Task: estimate the LAK on r²SCAN geometries result for an In atom (bonded to 5 O; to 4 O without the defect; 3.74 Å from the defect) at an O vacancy (charge 0; the missing O was bonded to 4 In; nearest metals In at 1.7 Å, In at 1.9 Å, In at 2.3 Å, In at 2.4 Å and Ga at 3.5 Å) in amorphous oxide of In and Ga in the atomic ratio 2:1 (remark: such values missed their lab check, which had only other elements; a learned potential made the glass; it may ionize in a larger cell).
Answer: ¹¹⁵In quadrupolar coupling constant C_Q 164 MHz

Task: estimate the LAK on r²SCAN geometries result for an In atom (bonded to 6 O at 2.05 to 2.46 Å) in amorphous In-Ga-Zn-O (In:Ga:Zn = 4:1:1) (defect-free quenched configuration #6) (remark: such values missed their lab check, which had only other elements; a learned potential made the glass).
Answer: ¹¹⁵In quadrupolar coupling constant C_Q 215 MHz

Task: estimate the LAK on r²SCAN geometries result for an In atom (bonded to 6 O; 3.61 Å from the defect) at an O vacancy (charge +2; the missing O was bonded to 1 In and 3 Zn; nearest metals Zn at 1.6 Å, Zn at 2.2 Å, Zn at 2.2 Å, In at 3.2 Å and In at 3.3 Å) in amorphous oxide of In and Zn in the atomic ratio 1:2 (remark: such values missed their lab check, which had only other elements; a learned potential made the glass; includes a lasting rearrangement of the glass).
Answer: ¹¹⁵In quadrupolar coupling constant C_Q -118 MHz

Task: estimate the HSE06 on r²SCAN geometries result for an In atom (bonded to 5 O; 3.48 Å from the defect) at interstitial H (charge -1; as H on metal; nearest metals Zn at 1.7 Å, In at 1.9 Å, Zn at 2.2 Å, Zn at 3.3 Å and In at 3.5 Å) in amorphous In-Ga-Zn-O (In:Ga:Zn = 5:1:6) (remark: such values missed their lab check, which had only other elements; a learned potential made the glass; usually not the lowest form at this charge).
Answer: ¹¹⁵In quadrupolar coupling constant C_Q 225 MHz

Task: estimate the HSE06 on r²SCAN geometries result for an In atom (bonded to 4 O; to 5 O without the defect; 2.20 Å from the defect) at an O vacancy (charge +2; the missing O was bonded to 1 In, 1 Ga and 2 Zn; nearest metals In at 2.2 Å, Zn at 2.3 Å, Ga at 2.5 Å, Zn at 2.6 Å and In at 3.6 Å) in amorphous In-Ga-Zn-O (In:Ga:Zn = 3:2:1) (remark: such values missed their lab check, which had only other elements; a learned potential made the glass; includes a lasting rearrangement of the glass; the sign means little, as η is near 1).
Answer: ¹¹⁵In quadrupolar coupling constant C_Q 197 MHz

Q: What does HSE06 on r²SCAN geometries give for an In atom (bonded to 4 O; to 5 O without the defect; 1.73 Å from the defect) at an O vacancy with one H 3.7 Å away (charge -1; as H on metal; the missing O was bonded to 1 In and 2 Zn; the metals nearest to the vacant site are In at 1.7 Å, Zn at 1.8 Å, Zn at 1.9 Å, Zn at 2.5 Å and Zn at 3.2 Å) in low-density amorphous InGaZnO<sub>4</sub> (5.24 g/cm³) (remark: such values missed their lab check, which had only other elements; a learned potential made the glass; metals trap two of the electrons, and in HSE06 such forms are almost never as stable as charge +1)?
A: The ¹¹⁵In quadrupolar coupling constant C_Q is 361 MHz.

Task: estimate the HSE06 on r²SCAN geometries result for an In atom (bonded to 5 O; 3.36 Å from the defect) at an O vacancy holding one H (charge +1; as H on metal; the missing O was bonded to 4 In; nearest metals In at 2.3 Å, In at 2.4 Å, In at 2.5 Å, In at 2.6 Å and In at 3.5 Å) in amorphous In2O3 (remark: such values missed their lab check, which had only other elements; a learned potential made the glass).
Answer: ¹¹⁵In quadrupolar coupling constant C_Q -281 MHz

Q: What does DFT (r2SCAN) give for an In atom (bonded to 4 O; to 5 O without the defect; 2.22 Å from the defect) at an O vacancy holding one H (charge +1; as H on metal; the missing O was bonded to 1 In and 2 Ga; nearest metals Ga at 1.7 Å, In at 2.2 Å, Ga at 2.8 Å, Ga at 3.0 Å and Ga at 3.3 Å) in amorphous oxide of In and Ga in the atomic ratio 1:5 (remark: such values missed their lab check, which had only other elements; a learned potential made the glass; includes a lasting rearrangement of the glass)?
A: The ¹¹⁵In quadrupolar coupling constant C_Q is 138 MHz and the quadrupolar asymmetry is 0.25.

Q: What does LAK on r²SCAN geometries give for an In atom (neighbours O at 2.07, 2.22, 2.24 and 2.29 Å; H at 1.78 Å; nearest metal In at 3.29 Å; 1.78 Å from the defect) at an O vacancy holding two H (charge +2; as one H on metal and a hydroxyl; the missing O was bonded to 3 In and 1 Zn; nearest metals In at 2.0 Å, Zn at 2.3 Å, In at 2.4 Å, In at 2.8 Å and Zn at 2.8 Å) in amorphous In-Ga-Zn-O (In:Ga:Zn = 2:1:3) (remark: such values missed their lab check, which had only other elements; a learned potential made the glass)?
A: The ¹¹⁵In quadrupolar coupling constant C_Q is -446 MHz and the quadrupolar asymmetry is 0.41.

Q: What does DFT (r2SCAN) give for an In atom (bonded to 5 O; to 6 O without the defect; 2.36 Å from the defect) at an O vacancy holding one H (charge -1; as H on metal; the missing O was bonded to 2 In and 1 Ga; nearest metals In at 1.6 Å, Ga at 2.4 Å, In at 2.4 Å, Ga at 2.8 Å and Zn at 3.1 Å) in amorphous In-Ga-Zn oxide (In:Ga:Zn = 2:3:1) (remark: such values missed their lab check, which had only other elements; a learned potential made the glass; metals trap two of the electrons, and in HSE06 such forms are almost never as stable as charge +1)?
A: The ¹¹⁵In quadrupolar coupling constant C_Q is 208 MHz and the quadrupolar asymmetry is 0.56.

Q: What does LAK on r²SCAN geometries give for an In atom (neighbours O at 2.10, 2.11, 2.12, 2.17 and 2.27 Å; nearest metal Ga at 2.85 Å; 2.8 Å from the defect) at interstitial H (charge +1; as a hydroxyl; nearest metals Zn at 2.4 Å, In at 2.6 Å, In at 2.7 Å, In at 2.8 Å and In at 3.4 Å) in amorphous In-Ga-Zn-O (In:Ga:Zn = 3:1:1) (remark: such values missed their lab check, which had only other elements; a learned potential made the glass)?
A: The ¹¹⁵In quadrupolar coupling constant C_Q is 379 MHz and the quadrupolar asymmetry is 0.20.

Task: estimate the r²SCAN with semicore states result for an In atom (bonded to 6 O at 2.07 to 2.48 Å) (the lower in coupling of 2 such) in amorphous In-Ga-Zn-O (In:Ga:Zn = 10:1:1) (defect-free quenched configuration #6) (remark: such values missed their lab check, which had only other elements; a learned potential made the glass).
Answer: ¹¹⁵In quadrupolar coupling constant C_Q 179 MHz